- cubic NaAg3TiTe4 (space group P-43m): TASK effective mass of electrons 2.22 m0
- rhombohedral AgGaS2 (space group R-3m), +1.5% shear strain between [11-20] and [1-100]: PBEsol (remark: doubtful) effective mass of electrons 0.30 m0
- Cu2SiSe3 (space group Cc): r²SCAN effective mass of electrons 0.12 m0
- 1T-HfS2 (space group P-3m1), -2% uniaxial strain along [0001]: TASK effective mass of electrons 0.63 m0